## Sc5Pd4Al in P4/mmm, (101) surface, 9.7 Å film
HSE06 results
remark: doubtful: it includes the strain energy of another functional's geometry
surface energy: 1.62 J/m2

## InAl₄PAs₄ in Cm, (010) surface, film thickness 8.1 Å
r²SCAN results
surface energy: 0.80 J/m2

## In2Te in C2/m, (001) surface, 12.6 Å film
r²SCAN results
remark: doubtful: it includes the strain energy of another functional's geometry
surface energy: 0.09 J/m2

## Au₂SnBi intermetallic in P6̄m2, (112̄0) surface, film thickness 8.9 Å
MS-PBEl results
remark: doubtful: it includes the strain energy of another functional's geometry
surface energy: 0.55 J/m2

## In₂Ga₃AsSb₄ in R3m, (112̄0) surface, film thickness 4.4 Å
r²SCAN results
surface energy: 0.41 J/m2

## TiMo₃ intermetallic in Cmmm, (010) surface, film thickness 4.5 Å
LDA results
remark: doubtful: it includes the strain energy of another functional's geometry
surface energy: 2.98 J/m2

## V7Si in I4/mmm, (100) surface, 10.5 Å film
PBEsol results
surface energy: 2.65 J/m2

## Cd₂SSe in P3m1, (112̄0) surface, film thickness 8.4 Å
Stillinger-Weber (force field) results
surface energy: 0.84 J/m2

## Mg₅SSe₄ in Immm, (010) surface, film thickness 5.4 Å
vdW-DF results
remark: doubtful: it includes the strain energy of another functional's geometry
surface energy: 0.35 J/m2

## IrRhPd in P-3m1, (10-10) surface, 4.7 Å film
PET-OMAD-S (machine-learned potential) results
surface energy: 2.32 J/m2

## Y₄AgAl₃ intermetallic in P4/mmm, (110) surface, film thickness 10.0 Å
r²SCAN results
surface energy: 1.13 J/m2

## Si₂C in I4̄m2, (100) surface, film thickness 9.7 Å
MS0 results
remark: doubtful: it includes the strain energy of another functional's geometry
surface energy: 1.60 J/m2

## FePd₃ intermetallic in I4/mmm, (100) surface, film thickness 7.7 Å
HSE06 results
remark: doubtful: it includes the strain energy of another functional's geometry
surface energy: 1.57 J/m2

## BaZnAl₃ intermetallic in I4̄m2, (100) surface, film thickness 11.2 Å
HSE06 results
remark: doubtful: it includes the strain energy of another functional's geometry
surface energy: 0.87 J/m2

## hafnium indium nitride Hf₆InN in R3̄, (112̄0) surface, film thickness 12.6 Å
PET-OMat-S (machine-learned potential) results
surface energy: 1.78 J/m2

## PtAu₃ intermetallic in Pmmm, (110) surface, film thickness 11.6 Å
TM results
remark: doubtful: it includes the strain energy of another functional's geometry
surface energy: 1.43 J/m2

## indium gallium phosphide In₄GaP₅ in I4̄m2, (100) surface, film thickness 4.1 Å
HSEsol results
remark: doubtful: it includes the strain energy of another functional's geometry
surface energy: 0.62 J/m2

## In3Ga2PSb4 in R3m, (11-20) surface, 6.6 Å film
MACE-MPA-0 (machine-learned potential) results
surface energy: 0.35 J/m2

## Y₃IrAu₂In₃ intermetallic in P6̄2m, (101̄0) surface, film thickness 19.8 Å
PBEsol results
surface energy: 1.40 J/m2

## YAlN2 in Pna21, (100) surface, 11.9 Å film
HSE06 results
surface energy: 1.46 J/m2

## B11 TiAg, (101) surface, film thickness 10.8 Å
r²SCAN results
surface energy: 1.83 J/m2

## Ru₆Pt intermetallic in R3̄m, (112̄0) surface, film thickness 6.7 Å
optB88-vdW results
remark: doubtful: it includes the strain energy of another functional's geometry
surface energy: 2.92 J/m2

## rubidium silver indium chloride RbAgInCl₆ in C2, (100) surface, film thickness 3.5 Å
r²SCAN+D3(BJ)-ATM results
surface energy: 0.20 J/m2

## SrAg₂GeS₄ in I222, (001) surface, film thickness 11.4 Å
optB88-vdW results
remark: doubtful: it includes the strain energy of another functional's geometry
surface energy: 0.52 J/m2

## magnesium hafnium oxide Mg₂HfO₄ in C2/m, (100) surface, film thickness 10.6 Å
LDA results
remark: doubtful: it includes the strain energy of another functional's geometry
surface energy: 0.94 J/m2

## lanthanum manganese nickel oxide La₂MnNiO₆ in P2₁/c, (010) surface, film thickness 5.4 Å
PBEsol results
surface energy: 1.25 J/m2

## LaPd2SbP in P4/nmm, (100) surface, 6.7 Å film
PET-OMat-S (machine-learned potential) results
surface energy: 0.80 J/m2

## Sc₂Pd₃Al intermetallic in P3̄m1, (101̄0) surface, film thickness 3.9 Å
r²SCAN+D3(BJ) results
surface energy: 1.85 J/m2

## TaWMo₂ intermetallic in Immm, (100) surface, film thickness 11.1 Å
LDA results
remark: doubtful: it includes the strain energy of another functional's geometry
surface energy: 4.02 J/m2

## magnesium cadmium selenide MgCd₂Se₃ in P3̄m1, (101̄0) surface, film thickness 10.3 Å
PBEsol results
surface energy: 0.73 J/m2

## tantalum niobium phosphide TaNbP₂ in Pc, (010) surface, film thickness 4.7 Å
r²SCAN results
surface energy: 2.12 J/m2

## RhPt8Al2 in C2/m, (100) surface, 13.3 Å film
PBEsol results
surface energy: 2.13 J/m2